## intermetallic Sr2RhGa6 (P-3m1, No. 164)
r2SCAN results
plasma frequency: 4.02 eV
rms Fermi velocity: 5.50 ×10⁵ m/s
resistivity times mean free path: 18.3 ×10⁻¹⁶ Ω m²
lowest plasma frequency: 3.96 eV
highest plasma frequency: 4.14 eV
resistivity times mean free path along best axis: 16.5 ×10⁻¹⁶ Ω m²

## K3AgCd2F9 (P-3m1)
r2SCAN results
plasma frequency: 0.91 eV
rms Fermi velocity: 1.80 ×10⁵ m/s
resistivity times mean free path: 110 ×10⁻¹⁶ Ω m²
lowest plasma frequency: 0.44 eV
highest plasma frequency: 1.07 eV
resistivity times mean free path along best axis: 80.5 ×10⁻¹⁶ Ω m²